Compound	Functional	Remark	Dissociation energy at 0 K [eV]
removal of one neutral chlorine atom from gaseous HfCl3⁻ to leave HfCl2⁻	ωB97M-V//ωB97X-D3(BJ)	not checked against measurements	5.13
reaction RuO2I2⁺(g, rearranged) → RuO2I(g) + I⁺(g)	ωB97M-V//ωB97X-D3(BJ)	not checked against measurements; includes a large, rough spin-orbit shift	2.44